Simulation summary

formula	symmetry	system	functional	remark	formation energy from the elements [eV/atom]	lab value
Li2AgBi	Pm-3m	-	PET-OMAD-S (machine-learned potential)	-	-0.30	-
kyanite (Al₂SiO₅)	-	-	DFT-LDA	doubtful: it includes the strain energy of another functional's geometry	-3.28	formation enthalpy = -2594 kJ/mol (kyanite, 298 K)
orthorhombic EuCoGa₄	Cmcm, orthorhombic	-	PBE+U	-	-0.37	-
MgHfSi2O7	C2	-	MACE-MPA-0 (machine-learned potential)	-	-3.17	-
rhombohedral BiScAl₂O₆	R3, rhombohedral	-	revPBE	doubtful: it includes the strain energy of another functional's geometry	-2.44	-
orthorhombic Zr₂TiNbN₄	Pmmm, orthorhombic	-	LAK	doubtful: it includes the strain energy of another functional's geometry	-1.58	-
orthorhombic AgNO₂	Imm2, orthorhombic	-	PBE+D3(BJ)	-	-0.13	formation enthalpy = -44.4 kJ/mol, or -0.115 eV/atom (298.15 K)
GeTe2	P42/nmc	-	PBE+D3	-	0.03	-
Nb4AsP3	Cc	Cc order with 38% unlike pairs	PET-MAD-S 1.6 (machine-learned potential)	-	-1.03	-
monoclinic Si₈C₅Ge₃	Cm, monoclinic	-	LAK	doubtful: it includes the strain energy of another functional's geometry	0.30	-
wurtzite SiGe	P63mc	-	SCAN	doubtful: it includes the strain energy of another functional's geometry	0.04	-
hexagonal MoReSe₄	P-6m2, hexagonal	-	GGA-PBEsol	doubtful: it includes the strain energy of another functional's geometry	-0.37	-